| Crystal | Space group | System | Method | Remark | Result |
|---|---|---|---|---|---|
| Li+P co-substituted rocksalt AlN (cation-site fractions: 8.33% Li, 8.33% P) | - | stress-free, one quasi-random Al40Li4P4N48 cell | HSE06 on r2SCAN+rVV10 geometries | not checked against measurements | ΔE_VBM with respect to the wurtzite phase (aligned at anion sites) -0.23 eV; CBO with respect to the wurtzite phase (anion-aligned, positive if higher than in wurtzite) 0.74 eV |
| [CeF3(OH)(H2O)2]- (solvent: water) | - | roughly octahedral, doublet | B3LYP-D4/C-PCM with no outer waters | - | largest harmonic vibrational wave number ν̃ 3825 cm^-1 |
| the reaction Ti(N(CH3)2)Cl2* → Ti(N(CH3)2)Cl* + Cl* on Si/Ti-terminated C54-TiSi2(131) (axes a < b < c) | - | - | rev-vdW-DF2 | this method missed its lab check | transition-state energy relative to the adsorbed reactant 0.87 eV |
| formation of SiF(OH)2(OCH3) and H2SO4 from SiF(OH)2(CH3) and S(O)2(OH)(OOH) in aqueous solution | - | undissociated molecules at 1 mol/L in pure water, no explicit solvent | ωB97M-V/SMD//B3LYP-D4 | checked against only a few measurements | Gibbs free energy of reaction at 25 °C -342.8 kJ/mol; reaction electronic energy -350.6 kJ/mol |
| O vacancy near the SiO2 interface on the polar faces of 4H-SiC (model 3) | - | 0.6 Å into the amorphous SiO2 from interface 2, the C face, (000-1), of 4H-SiC against SiO2, total charge +1, reaction: among the atoms of Si-H-C, a step that breaks C-H and Si-H and forms C-Si and O-H | HSE06 + transition-state theory with a kT/h prefactor | one path at one site in one model; a more direct path may be much lower; the products have a lower arrangement; not checked against measurements | log10 k_r (s⁻¹, ZPE-corrected, T = 125 °C) 0.7; log10 k_r (s⁻¹, ZPE-corrected, T = 400 °C) 5.9 |
| TaC | Fm-3m | Nb on Ta's site | r2SCAN | not checked against measurements | Nb impurity formation energy, referenced to bulk Nb and bulk Ta 0.05 eV |
| SiH3 on F/Rh(111) at an F precoverage of 11.9 atoms/nm² | - | 1.01 nm² cell | optB88-vdW//rev-vdW-DF2 | the same calculation in rev-vdW-DF2 missed its lab check on clean surfaces; an adsorbed state may be short-lived | E_f (vs. SiH4(g), H2(g)) -0.45 eV |
| single Ru adatom at a close-packed step on vicinal Au(100) | - | - | RPBE | the same calculation in r2SCAN+rVV10 missed its lab check on metal adatoms; the adatom is metastable, as it's lower once it enters or rearranges the surface | ΔE_ads at the bottom of the step, from the free atom (negative for exothermic adsorption) -3.299 eV |
| V_GaH_2 complex near the Al2O3/GaN(0001) interface | - | 0.8 Å into the GaN from interface 1, the Ga face, (0001), of GaN against Al2O3 | r2SCAN | one site in one model; this method missed its lab check | length of the N-H bond, charge -1 1.025 Å; nitrogen–hydrogen harmonic stretching wavenumber, charge state -1 3348 cm^-1; N-H stretch wavenumber with anharmonic correction, charge -1 3173 cm^-1; harmonic N-D stretch wavenumber at charge state -1 2447 cm^-1; anharmonic ν(N-D), q = -1 2353 cm^-1 |
| tetragonal SrTiO3 | I4/mcm | Co on Ti's site, charge -2, spin 3/2, about Ci symmetry, nucleus: Ti with 6 O at 1.81 to 2.05 Å, 3.86 Å from the atom with the most spin, mean of 4 alike | DD-PBE0 on HSE06 geometries | some of the distortion may be the host's own | net spin within the atom's Voronoi cell 0.009 electrons |
| reaction Ru(C2H5)Cp(CO)2* → Ru(C2H5)(CO)2* + (Cp)* on Ru(10-15) precovered with 8.9 CO per nm² | - | 1.69 nm² cell | rev-vdW-DF2 | the barrier may be far too high, as the path may not begin at the reactant's lowest pose; DFT didn't follow the whole path | transition-state Ru–C bond length for the bond being broken 2.69 Å; rigid-slab imaginary frequency at the first-order saddle point, given as a positive number 34 cm^-1; net Bader charge of the adsorbate at the transition state -0.80 e; change in forward activation energy on including zero-point energy -0.09 eV |
| decomposition of adsorbed Al(CH3)3 to adsorbed Al(CH3)2 and CH3 over Al/Rh-terminated RhAl(110) with 15.8 preadsorbed rhodium atoms per square nanometer | - | 1.01 nm² cell | harmonic transition-state theory on optB88-vdW//rev-vdW-DF2 | the same calculation in rev-vdW-DF2 missed its lab check on clean surfaces' barriers; an adsorbed state may be short-lived; only an estimate, as no saddle converged; further bonds break past the saddle | log10 k_b (s⁻¹ per site, unit coverages) at 300 °C 12.1 |
| amorphous In-Zn oxide (In:Zn = 2:1) | - | O atom (bonded to 3 In and 1 Zn; 3.12 Å from the defect) at an O vacancy (charge 0; the missing O was bonded to 3 In; nearest metals In at 1.9 Å, In at 2.0 Å, In at 2.5 Å, Zn at 3.0 Å and Zn at 3.1 Å) | r2SCAN | not checked against measurements; a learned potential made the glass; with the core hole its sign may differ | initial-state O 1s core-level binding energy shift relative to the O average in the defect-free film -0.02 eV; initial-state chemical shift of the O 1s XPS binding energy from the same atom's defect-free value 0.27 eV |
| single O atom inserted into amorphous Cu50Zr50 | - | in one cell, at the highest saddle of the easiest endless path, with nearby atoms Zr 2.11, Zr 2.13, Cu 2.17, Zr 2.28, Zr 2.38 Å away, without zero-point energy | r2SCAN | not checked against measurements; for H in metallic glasses such barriers are mostly above the measured ones; a learned potential made the glass | permeability activation energy E_Φ per atom referenced to ³O2(g) -4.13 eV; diffusion activation energy 1.75 eV |
| monoclinic HfO2 | P21/c | Sc on Hf's site, charge +1, spin 1, about C1 symmetry, nucleus: O with 3 Hf at 2.04 to 2.21 Å, 2.64 Å from the atom with the most spin | HSE06 | a lower, rearranged state exists | local p-channel spin population (PAW-sphere projection) 0.071 electrons |
| reaction Ni(dmap)2(g) + 3 SiH2I2(g) → NiSi(s) + 2 SiI3OCH(CH2N(CH3)2)(CH3)(g) + 3 H2(g) | - | dmap: 1-dimethylamino-2-propoxide | RPBE//rev-vdW-DF2 | this method missed its lab check, putting depositions too far uphill | ΔE_rxn (electronic) -2.98 eV; reaction free energy at 200 °C with each gas at 1 bar -3.37 eV; reaction free energy at 300 °C with each gas at 1 bar -3.45 eV; reaction free energy at 400 °C with each gas at 1 bar -3.53 eV |
| amorphous InGaZnO_x (In/Ga/Zn molar ratio 5/1/3) | - | Zn atom (bonded to 4 O; 3.48 Å from the defect) at an O vacancy holding one H (charge -1; as H on metal; the missing O was bonded to 4 In; nearest metals In at 1.8 Å, In at 1.9 Å, In at 2.1 Å, In at 2.8 Å and Ga at 3.7 Å) | r2SCAN | not checked against measurements; a learned potential made the glass; it may ionize in a larger cell; metals trap two of the electrons, and in HSE06 such forms are almost never as stable as charge +1; without the cell's charged background, about 0.2 eV higher per unit of positive charge; with the core hole its sign may differ | initial-state Zn 1s core-level binding energy shift relative to the Zn average in the defect-free film 0.49 eV; initial-state chemical shift of the Zn 1s XPS binding energy from the same atom's defect-free value 0.11 eV |
| amorphous InGaZnO_x (In/Ga/Zn molar ratio 2/1/1) | - | In atom (bonded to 5 O; 3.47 Å from the defect) at interstitial H (charge -1; as H on metal; nearest metals In at 1.8 Å, Ga at 1.9 Å, Ga at 2.7 Å, Ga at 3.2 Å and In at 3.2 Å) | HSE06 on r2SCAN geometries | such values missed their lab check, which had only other elements; a learned potential made the glass; the structure isn't a minimum in HSE06; usually not the lowest form at this charge; includes a lasting rearrangement of the glass | ¹¹⁵In NMR quadrupolar coupling parameter C_Q -192 MHz |
| zincblende BP | F-43m, cubic | Ti at an interstitial site, charge +1, 3 unpaired electrons, no free-carrier scattering, 1e20 defects/cm³ | r2SCAN + T-matrix and Boltzmann transport | this method missed its lab check on dopants that give free carriers; leaves out scattering by the defect's spin or reorientation | average rate of phonon scattering by defects at 1.5 THz from bond-stiffness changes alone 0.043 ns⁻¹; average rate of phonon scattering by defects at 2 THz from bond-stiffness changes alone 0.14 ns⁻¹; average rate of phonon scattering by defects at 3 THz from bond-stiffness changes alone 0.75 ns⁻¹; average rate of phonon scattering by defects at 4 THz from bond-stiffness changes alone 2.6 ns⁻¹; average rate of phonon scattering by defects at 6 THz from bond-stiffness changes alone 22 ns⁻¹; average rate of phonon scattering by defects at 8 THz from bond-stiffness changes alone 150 ns⁻¹ |
| bilayer of GaSe-type GaInSe2 (Se-Ga-In-Se from the bottom) on ZrSe2 in AbC BccB stacking | - | sites lettered from the bottom, anions in capitals, strained to a common lattice | rev-vdW-DF2 | not checked against measurements; sensitive to the choice of valence shells | energy relative to AbC AbbA stacking 24.08 meV per unit cell; interlayer distance between facing atomic planes 3.176 Å |
| polar orthorhombic (Pca21) HfO2 with N on 3.12% of the anion sites and H on 3.12% of the anion sites | - | stress-free, Hf32O60N2H2 cell, uniform polarization reversal with the polar and spacer layers swapping roles | r2SCAN | not checked against measurements; another path to the same state is lower | ferroelectric switching barrier 88.9 meV per formula unit |
| bare Pt(111) | - | ordered monolayer of the phosphonic acid C7H9O3P (R-PO(OH)2 → RPO3H* + ½ H2, R = benzyl) | rev-vdW-DF2 | this kind of calculation missed its lab check; at one density or more, includes a rearrangement of the surface | SAM packing density with the lowest energy per adsorbate (3.75 vs 4.28 vs 5) 3.75 molecules/nm² |
| rhombohedral AlLaO3 | R-3c, rhombohedral | substitutional N impurity at the O site, net spin 1 μB at charge 0 and 0 μB at charge -1 | r2SCAN | such values missed their lab check | Franck–Condon shift d_FC in charge state 0, from the geometry of charge state -1 0.90 eV; mean number of phonons emitted (Huang–Rhys factor) on relaxing in charge state 0 from the charge -1 geometry 24; effective vibrational energy ħΩ of the charge 0 state along the 0/-1 configuration coordinate 30 meV; Franck–Condon shift d_FC in charge state -1, from the geometry of charge state 0 1.00 eV; mean number of phonons emitted (Huang–Rhys factor) on relaxing in charge state -1 from the charge 0 geometry 25; effective vibrational energy ħΩ of the charge -1 state along the 0/-1 configuration coordinate 31 meV |
| amorphous In-Ga mixed oxide with a molar In-to-Ga ratio of 2:1 | - | O atom (bonded to 3 In and 1 Ga; 3.19 Å from the defect) at interstitial H (charge +1; as a hydroxyl; nearest metals In at 2.5 Å, In at 2.6 Å, In at 2.7 Å, In at 2.7 Å and Ga at 3.2 Å) | r2SCAN | such values missed their lab check; a learned potential made the glass | C_Q (e²qQ/h) of ¹⁷O 3.89 MHz; asymmetry η_Q of the quadrupole coupling tensor 0.24 |